Simulation summary

DFT (r2SCAN) run on rhombohedral SrCa₂Zn₂In₂ (R3̄m) finished: bulk elastic modulus = 34 GPa
r2SCAN+rVV10 run on monoclinic Ba₅Hg₂Sb₄O₂ (C2/m) finished: Drude plasma frequency = 0.60 eV, Fermi velocity vF (rms) = 2.38 ×10⁵ m/s, product of electrical resistivity ρ and carrier mean free path λ = 353 ×10⁻¹⁶ Ω m², minimum unscreened plasma frequency = 0.31 eV, ωp,max = 0.94 eV, product of resistivity and electron mean free path along the most favourable axis = 156 ×10⁻¹⁶ Ω m²